ordered Hf0.4Zr0.6N (No. 166), uniaxial strain ∥ [1-100]: +2.4%, transverse dimensions constant
functional: DFT (PBEsol)
mean density of states in a window of roughly ±0.2 eV centred on EF: 0.348 states/eV per atom
total energy per atom referenced to zero strain: 9.191 meV atom⁻¹
uniaxial normal stress (compression negative): 10.59 GPa

rocksalt CsBr (No. 225)
functional: PET-OMat-S+D3(BJ) (machine-learned potential)
average volume per atom: 48.1 Å³/atom

Hf1 O6 Si1 Zr1 (No. 156), same cell size and shape as HfZrTiO6
functional: r2SCAN meta-GGA
average nearest-neighbor distance ⟨dNN⟩: 2.016 Å
mean bond length between the Si site and its 8 nearest neighbours: 2.031 Å

Ge1 S4 Sb2 (No. 160)
functional: LAK
electron band mass: 0.31 m_0